First-principles data

With hybrid DFT (HSE06), we obtain for Na on C's site in C (Fd-3m) (charge -1, spin 1, about C2v symmetry) (remark: such values missed their lab check; not corrected for spin contamination) a ZFS parameter D (spin-spin only) of -3133 MHz and a magnitude of the spin-spin contribution to the fine-structure parameter E of 836 MHz.